second transition state in the aqueous cleavage of the Ge-F bond of Ge(OH)3-F by H2O2 (keeping its O-O bond), 3 further explicit waters, etchant at 1 mol/L, associative path; at this point: H transfer; B3LYP-D4/C-PCM; Ge-F distance (bond to the leaving group) 1.821 Å; magnitude of the imaginary frequency 415 cm-1
intermediate in the aqueous cleavage of the Ge-F bond of Ge(OH)3-F by acid hydrolysis with H3O⁺, 3 further explicit waters, etchant at 1 mol/L, associative path; at this point: adduct; B3LYP-D4/C-PCM; Ge-F distance (bond to the leaving group) 1.830 Å
intermediate in the aqueous cleavage of the Ge-F bond of Ge(OH)3-F by OH⁻, 3 further explicit waters, etchant at 1 mol/L, associative path; at this point: adduct; B3LYP-D4/C-PCM; Ge-F distance (bond to the leaving group) 1.903 Å